Calculations on a surface Al atom (bonded to 5 O, and to N of the adsorbate; 1.8 Å below the adsorbate-free surface's top heavy atom) beside intact adsorbed SiH3(NEt2) on OH-terminated amorphous Al<sub>2</sub>O<sub>3</sub> (7.2 OH nm⁻²) (coverage 0.90 per nm²) with r²SCAN ΔSCF on r²SCAN+rVV10 geometries (remark: its lab check passed, but had no case like this; one small patch, and a learned potential made the glass; the surface is metastable, as it has a lower form) yield an Al 2p3/2 BE shift from the substrate signal of 0.68 eV, an initial-state part of BE(Al 2p3/2) − BE(substrate Al 2p3/2) of 0.71 eV and a final-state contribution to the Al 2p3/2 core-level shift relative to the substrate peak of -0.03 eV.